Computed values

rev-vdW-DF2 run on NO adlayer on Si-terminated Mo5Si3(110), surface cell area 1.01 nm² finished: work function at a coverage of 1.0 per nm² = 5.10 eV, mean atoms-in-molecules (Bader) net charge per adsorbate at 1.0 per square nanometre = -1.54 e, work function at a coverage of 4.0 per nm² = 5.68 eV, mean atoms-in-molecules (Bader) net charge per adsorbate at 4.0 per square nanometre = -1.13 e, work function at a coverage of 5.0 per nm² = 6.05 eV, mean atoms-in-molecules (Bader) net charge per adsorbate at 5.0 per square nanometre = -1.27 e
PBE0-D3(BJ)//ωB97X-D3(BJ) run on gas-phase negative ion formation via e⁻ + ZnH(NH2) → Zn(NH2)⁻ + H (remark: not checked against measurements) finished: Eth (thermochemical, 0 K) = 2.20 eV
r²SCAN run on an extra Ba atom in organosilicate glass (SiCOH) with one methyl group to each Si, mean over cells' lowest sites (remark: not checked against measurements; the glass is a bond-switching model) finished: trap level Et − Ev (2+/0) = 3.54 eV
harmonic transition-state theory on r²SCAN+rVV10//rev-vdW-DF2 run on reaction Al(iPr-amd)(CH3)2* → Al(iPr-amd)(CH3)* + CH3* on Al/Ni-terminated NiAl(110), iPr-amd: N,N'-diisopropylacetamidinate (remark: the same calculation in rev-vdW-DF2 missed its lab check on barriers) finished: decadic logarithm of the forward rate coefficient in s⁻¹ at 200 °C = 10.3, decadic logarithm of the forward rate coefficient in s⁻¹ at 300 °C = 10.2, decadic logarithm of the forward rate coefficient in s⁻¹ at 400 °C = 10.2, log₁₀(k_−1/s⁻¹), reverse step, per site with θ = 1 for each reacting adsorbate, T = 300 °C = 6.5, log10 of the reactive sticking coefficient at 300 °C = -1.0
transition-state theory on HSE06-D3(BJ)//r²SCAN+rVV10 run on methyl-terminated amorphous SiO2 with residual OH (2.8 Si-CH3 and 1.4 OH per nm²), a model of SiOCH, H2 adsorbed on a full inhibitor layer of hexafluoroacetylacetone (enol) (bound by Hhfac + OH* → C5HO2F6* + H2O; 0.7 per nm²), 1.45 nm² supercell (remark: r2SCAN+rVV10 missed its lab check on layers' densities and losses; one patch of a glass that a learned potential made; the slab may have a lower form) finished: log10 of the molecular desorption rate constant in s⁻¹ at 150 °C = 12.5, log10 of the molecular desorption rate constant in s⁻¹ at 250 °C = 12.4, log10 of the molecular desorption rate constant in s⁻¹ at 350 °C = 12.4, log10 of the molecular desorption rate constant in s⁻¹ at 450 °C = 12.3
RPBE//r²SCAN+rVV10 run on H:Si(111) surface, reaction SiHCl(g) + H* → SiH2Cl* (insertion in a surface bond) at a surface Si atom, 1.15 nm² supercell (remark: not checked against measurements) finished: intrinsic activation energy (adsorbed state to transition state) = 0.01 eV, transition-state energy relative to the separated reactants = -0.11 eV, reverse barrier = 1.70 eV
rev-vdW-DF2 run on the reaction CH2C(O)CHCCHCH* → CH2C(O)CHCCHC* + H* on Rh(111) finished: TS C···H distance (bond cleavage) = 1.62 Å, absolute value of the transition-state imaginary frequency, frozen slab = 777 cm⁻¹, net Bader charge of the adsorbate at the transition state = -0.88 e, ZPE correction to the forward barrier = -0.13 eV
r²SCAN run on amorphous InGaZnO_x (In/Ga/Zn molar ratio 5/1/3), Ga atom (bonded to 4 O; 3.72 Å from the defect) at an O vacancy (charge 0; the missing O was bonded to 2 In, 1 Ga and 1 Zn; nearest metals Ga at 1.7 Å, Zn at 1.7 Å, In at 2.5 Å, In at 3.0 Å and Ga at 3.5 Å) (remark: not checked against measurements; a learned potential made the glass; with the core hole its sign may differ) finished: initial-state contribution to the Ga 1s binding energy shift from the average over Ga atoms in the defect-free film = -0.21 eV, defect-induced initial-state shift in the Ga 1s binding energy of the same atom = -0.16 eV
r²SCAN on r²SCAN+rVV10 geometries run on low-k organosilicate glass (SiCOH) with a 1:1 CH3:Si ratio (Si22C22O33H66 supercell), reaction Si-CH3 + NH3 → Si-NH2 + CH4 of one molecule with one Si-CH3 bond, at a typical Si–C linkage of 1.85 Å, target Si bonded to 3 O and 1 C, leaving C to 3 H and 1 Si, with Si–C–X angles of 110°, 111° and 112° (remark: not checked against measurements; the glass is a bond-switching model) finished: initial-state energy (molecule next to the bond) referenced to the free gas and the bare glass = 0.32 eV
transition-state theory with Eckart tunneling on PW6B95-D3(BJ)//ωB97X-D3(BJ) (ωB97X-V for some structures) run on gas-phase ligand-exchange reaction WOF4 + Zn(C2H5)2 → WO(C2H5)F3 + Zn(C2H5)F (remark: not checked against measurements) finished: common logarithm of the high-pressure limiting rate coefficient in cm³ molecule⁻¹ s⁻¹ at 100 °C = -17.1, common logarithm of the high-pressure limiting rate coefficient in cm³ molecule⁻¹ s⁻¹ at 200 °C = -16.8, common logarithm of the high-pressure limiting rate coefficient in cm³ molecule⁻¹ s⁻¹ at 300 °C = -16.5, common logarithm of the high-pressure limiting rate coefficient in cm³ molecule⁻¹ s⁻¹ at 400 °C = -16.3
optB88-vdW//rev-vdW-DF2 run on surface reaction CH3CH(CH2)CH3_ads → CH3C(CH2)CH3_ads + H_ads on IrAl(110), Al/Ir termination (remark: not checked against measurements) finished: energy of reaction with all species adsorbed separately = -0.48 eV
rev-vdW-DF2//r²SCAN+rVV10 run on NH2/NH-terminated β-Si3N4(0001) (6.0 NH2 nm⁻², 6.0 NH nm⁻²), reaction N-MoCl4* + NH3 → N-MoCl3(NH2)* + HCl (co-reactant's ligand exchange; following N-H* + MoCl5 → N-MoCl4* + HCl; the grafted Mo is bonded to one N of the surface; one surface proton has also moved), 1.50 nm² surface cell (remark: r2SCAN+rVV10 missed its lab check on barriers) finished: ΔE‡ (from the adsorbed state) = 1.29 eV, transition-state energy relative to the separated reactants = 0.48 eV